Calculated properties

Calculations on a substrate-free layer, 0.61 nm thick, parallel to the (001) plane of orthorhombic palladium monosilicide (space group Pnma) (8 atomic layers, both faces Si-terminated and cut 0.73 Å above the next Pd layer, 300 K, current along [010]) with PBEsol + non-self-consistent spin-orbit coupling on rescaled r²SCAN geometries (remark: not checked against measurements) yield a ballistic conductance per width (Fermi level shifted by -0.2 eV) of 7.14 G₀/nm, a ballistic conductance per width (Fermi level shifted by -0.1 eV) of 6.75 G₀/nm, a ballistic conductance per width (Fermi level shifted by +0.1 eV) of 5.67 G₀/nm and a ballistic conductance per width (Fermi level shifted by +0.2 eV) of 5.59 G₀/nm.
Calculations on an yttrium–oxygen divacancy (Va_Y–Va_O) in C-type yttrium sesquioxide (charge -2, spin 1/2, on the Y site with 6 O at a mean 2.28 Å, about C1 symmetry, nucleus: O with 4 Y at 2.25 to 2.30 Å, 6.26 Å from the atom with the most spin) with r²SCAN on HSE06 geometries yield a quadrupole coupling eQVzz/h of ¹⁷O of -0.88 MHz and a net spin on the atom (in its Voronoi cell) of 0.012 electrons.
With CCSD(T)//ωB97X-D3(BJ), we obtain for the gas-phase silylation RhCl3 + Si2Cl6 → Rh(SiCl3)Cl2 + SiCl4 (remark: not checked against measurements; a ground state's spin is unsure) a reaction enthalpy at 298 K of -179.3 kJ/mol.
Calculations on the dissociation of adsorbed SiH3N(CH3)2 into adsorbed SiH2N(CH3)2 and H on the I-covered, Si-terminated NbSi2(10-12) surface (5.2 I nm⁻²) (1.53 nm² cell) with RPBE//rev-vdW-DF2 (remark: the surface itself rearranges; the layer rearranges into a higher form than its reference, and a lower one may exist; any barrier to entering the layer is left out; no saddle, as the path falls straight to the products; the top lies below the separated reactants or products) yield an energy of the proposed path's top relative to the gas-phase reactant of 0.55 eV.
Calculations on an NbOI2-type monolayer of TaOF2 (relaxed from a polar start) with HSE06 on r²SCAN+rVV10 geometries (remark: not checked against measurements; it has no polar well; another form is lower than the polar one) yield a theoretical band gap of 1.44 eV.
With ωB97M-V/SMD//B3LYP-D4, we obtain for the conversion of HF + Hf(OH)3(NHHf(OH)3) to Hf(OH)3(NH2) + HfF(OH)3 in water (undissociated molecules at 1 mol/L in pure water, no explicit solvent) (remark: checked against only a few measurements; the continuum hydrates HF too weakly) a Gibbs energy of reaction at 25 °C of -119.1 kJ/mol and an electronic energy of reaction of -100.9 kJ/mol.
With r²SCAN on r²SCAN+rVV10 geometries, we obtain for a slab model of the monoclinic ZrO2 (-111) surface (P21/c, free-standing, 6 cation layers) (bare, doped with 2 Ga for Zr and 1 O vacancy per 44 Å² cell, dopants in the outermost cation layer) (remark: not checked against measurements) a solution energy (taking up β-Ga2O3 and giving off monoclinic ZrO2) of 0.577 eV per Ga and a change on doping in the vacuum-level step (face near the dopants minus far face) of 0.27 eV.
With CCSD(T)//ωB97X-D3(BJ), we obtain for the gas-phase dissociative ionization e⁻ + PdCpF → PdCp⁺ + F + 2 e⁻ (remark: not checked against measurements; a ground state's spin is unsure) a thermochemical threshold energy at 0 K of 10.73 eV.
With rev-vdW-DF2//r²SCAN+rVV10, we obtain for the etch step *Al + *OH + HF(g) → *Al-F + H2O(g) (HF turning OH into H2O) on amorphous Al2O3 with an OH coverage of 7.2 nm⁻² (1.11 nm² cell) (remark: not checked against measurements; a barrierless path may exist; a better way to the gas may need less; one patch of a glass that a learned potential made; other bonds change too; the surface is metastable, as it has a lower form) an overall barrier (largest rise from any state to a later one, desorption included) of 1.09 eV.
Calculations on a Fe atom (in C4FeO4; bonded to 4 C, and to N of the surface) of the adsorbed product of the step Fe(CO)5 → Fe(CO)4* + CO on β-Si3N4(0001) with 6.0 NH2 and 6.0 NH per nm² (coverage 0.67 per nm²) with HSE06 ΔSCF on r²SCAN+rVV10 geometries (remark: its lab check passed, but had no case like this; its calibration, in a metal, may not carry over; the product may have lower forms; less sure, as electrons probably drifted into a level that the hole pulls down; less sure for a transition metal in a compound) yield a core-level Fe 2p3/2 binding energy (from the vacuum level of the adsorbate-free surface, calibrated to one measured line) of 713.26 eV.
Calculations on O interstitial near the amorphous HfO2/amorphous In3GaZn2O8 interface (5.1 Å into the amorphous HfO2 from interface 1, bonded to 3 Hf + 1 O at charge +2, bonded to 3 Hf at charge -2) with HSE06 (remark: one site in one model; a metastable level; the defect moves or rebonds away from this site; this method missed its lab check) yield a transition level above valence band of amorphous In3GaZn2O8 (0/-1) of 1.37 eV, a transition level below conduction band of amorphous In3GaZn2O8 (0/-1) of 0.90 eV, a transition level above valence band of amorphous HfO2 (0/-1) of 1.81 eV and a transition level below conduction band of amorphous HfO2 (0/-1) of 3.74 eV.
With PBEsol on rescaled r²SCAN geometries, we obtain for cleavage along a (111) plane doped with Cu at Co sites in cubic cobalt disilicide (space group Fm-3m) (fluorite-type structure, 2.05 Cu per nm² or 1 per 4 primitive cells of the plane, neutral cell, cut between atomic planes 1.53 Å apart, with Si outermost on both sides) (remark: not checked against measurements) a change in the relaxed work of separation per Cu atom (its segregation energy from the crystal to the new surface, negative if it embrittles) of -0.41 eV, a relative change in the relaxed work of separation (from the pure crystal's) of -3.9 % and a relaxed work of separation (both faces together) of 3.29 J/m².
With PBEsol on r²SCAN geometries, we obtain for cadmium impurity atoms dissolved in trigonal tantalum heminitride (space group P-31m) (rich limits set by the pure elements or spontaneous vacancies, ignoring other compounds) (remark: not checked against measurements) an equilibrium activation energy of diffusion as an interstitial, from its most stable site (Ta-rich) of 6.70 eV and an equilibrium activation energy of diffusion as an interstitial, from its most stable site (N-rich) of 8.29 eV.
Calculations on the gas-phase dissociation AsCl2(NEt2) → AsCl(NEt2) + Cl with CCSD(T)//ωB97X-D3(BJ) (remark: not checked against measurements) yield a bond dissociation energy at 0 K of 3.30 eV.
Calculations on SiH3CH3 on the Ni-terminated (100) surface of δ-Ni2Si (axes b < a < c) bearing 7.6 CH3 species per nm² (1.05 nm² cell) with r²SCAN+rVV10//rev-vdW-DF2 (remark: a rough estimate, and no saddle) yield an energy to press the molecule through the layer, relative to the gas of 0.68 eV.
With r2SCAN, we obtain for a Ga atom (neighbours O at 1.82, 1.82, 1.82 and 1.91 Å; nearest metal Zn at 3.04 Å; 2.25 Å from the defect) at an O vacancy (charge +2; the missing O was bonded to 2 In, 1 Ga and 1 Zn; nearest metals In at 2.1 Å, Ga at 2.2 Å, In at 2.3 Å, Zn at 2.6 Å and In at 3.2 Å) in amorphous In-Ga-Zn oxide (In:Ga:Zn = 2:3:1) (remark: such values missed their lab check; a learned potential made the glass; the sign means little, as η is near 1) a quadrupole coupling C_Q of ⁷¹Ga of 22.9 MHz and a field-gradient asymmetry η of 0.95.
With transition-state theory on r²SCAN+rVV10, we obtain for the reaction Al-O + CH3OH → Al-OCH3 + H-O of one molecule with one Al-O bond in LaAlO3 glass (at one 1.81 Å bond picked as typical, with the attacked Al bonded to 4 O, and the leaving O to 2 Al and 2 La at angles of 94°, 97° and 158° to the bond) (remark: not checked against measurements; a learned potential made the glass; other bonds change too; the search is unsure in glasses with a metal; includes the molecule's move from another atom, where it may react more easily; rough, as the saddle's unstable mode wasn't resolved; the attacked bond doesn't fully break; no tunnelling or back reaction) a log10 of the rate constant in s⁻¹ (once the molecule is beside the bond, 400 °C) of 5.2 and a log10 of the rate constant in s⁻¹ (once the molecule is beside the bond, 900 °C) of 8.7.
Calculations on the reaction SiH3N(CH3)2* → N(CH3)2* + SiH3* on Si-terminated C54-TiSi2(111) precovered with 4.4 CH3CH(CH3)O per nm² (1.36 nm² cell) with optB88-vdW//rev-vdW-DF2 (remark: the same calculation in rev-vdW-DF2 missed its lab check on clean surfaces' barriers; the surface itself rearranges; the layer rearranges into a lower form than its reference; an adsorbed state may be short-lived; it may split as it lands; the layer has a lower arrangement that the search missed; counts from the reactant's rearranged layer; the top may be too high, as its layer is in a higher form than the reactant's; the search may have missed a lower arrangement of the layer) yield an activation barrier from the adsorbed reactant of 3.08 eV.
With ωB97M(2) with measured sublimation enthalpies and rev-vdW-DF2's formation energy of the solid, we obtain for the reaction 5 Mo(CO)6(g) + 3/2 Si2Cl6(g) + 9/2 H2(g) → Mo5Si3(s) + 30 CO(g) + 9 HCl(g) (remark: the same calculation in ωB97M-V missed its lab check) a reaction enthalpy at 298 K of 18.45 eV.
Calculations on a vacant O site (Va_O) in monoclinic indium gallium zinc oxide (space group P2/m) (Ga and Zn ordered in rows, charge +1, spin 1/2, on the O site with 3 In and 1 Zn at a mean 2.12 Å, about Cs symmetry) with r²SCAN on HSE06 geometries (remark: this charge is never the stable one) yield a net spin on all the Ga atoms of 0.02 electrons, a net spin on all the In atoms of 0.39 electrons, a net spin on all the O atoms of 0.48 electrons and a net spin on all the Zn atoms of 0.10 electrons.
Calculations on a C atom (in C8H22N2Si; bonded to 3 H and C; C-C 1.53 Å) of reacted SiH2(NHtBu)2 (turned into C8H23N2Si (with H from the slab, on Ru)) on Ru(0001), with a full layer of H in fcc hollows (coverage 0.63 per nm²) with r²SCAN ΔSCF on r²SCAN+rVV10 geometries (remark: not checked against measurements; other products may be lower) yield an initial-state part of the C 1s shift (relative to C bonded to 3 H and C in gaseous SiH2(NHtBu)2, after adding the adsorbate-free surface's work function) of 1.18 eV.
Calculations on the rupture of the Si–N linkage of Si(NHSiH3)2F-NHSiH3, a molecular model of silicon nitride, by HF together with H3PO4 in aqueous medium (3 further explicit waters, etchant at 1 mol/L, its parts already together, an alternative to the lowest path found, associative path) with PBE0-D3(BJ)/SMD//B3LYP-D4 (remark: this method missed its lab check; ωB97M-V's Si-N barriers are far below those from measured etch rates) yield a Gibbs energy barrier at 25 °C (largest rise from the reactants or any minimum reached first) of 42.1 kJ/mol.
With RPBE on r²SCAN geometries, we obtain for Sn on Pd's site in Pd2Si (space group P-62m) (the lowest of the inequivalent sites, rich limits set by the pure elements or spontaneous vacancies, ignoring other compounds) (remark: not checked against measurements) a solution energy (Pd-rich, Sn from bulk Sn) of 1.26 eV and a solution energy (Si-rich, Sn from bulk Sn) of 0.27 eV.
With r²SCAN+rVV10, we obtain for Hf0.5Zr0.5O2 (polar orthorhombic, No. 29) doped with La on 3.12% of cation sites and H on 1.56% of anion sites (stress-free, one quasi-random Zr16Hf15LaO63H cell) (remark: not checked against measurements) a Hill bulk modulus of 213 GPa and a Hill shear modulus of 110 GPa.